PBEsol ΔSCF on r2SCAN+rVV10 geometries gives a Cl atom (bonded to Ge of the surface) of the adsorbed product of the step AlCl3 → AlCl2* + Cl* on p(2×2) asymmetric-dimer reconstruction of clean Ge(100) (surface coverage 0.78 nm⁻²) (remark: not checked against measurements; the product may have lower forms) a core-level Cl 2p3/2 binding-energy shift (relative to Cl bonded to Al in gaseous AlCl3) of -3.43 eV.